1. transition state in the aqueous oxidation of the Ge-H bond of GeH3-H by H2O2 with HF, 3 further explicit waters, etchant at 1 mol/L, its parts already together, one-step oxidation; at this point: Ge-O forms, H-O forms, Ge-H breaks and O-O breaks: ωB97M-V/SMD//B3LYP-D4 (remark: probably too high, as this functional overestimates saddles with a long O-O bond) Ge–H(leaving group) Wiberg bond index 0.63, net atomic charge of the germanium centre from intrinsic atomic orbitals 0.49 e, partial charge on the leaving hydrogen from intrinsic atomic orbital analysis 0.02 e, Ge-O Wiberg bond order (forming bond) 0.13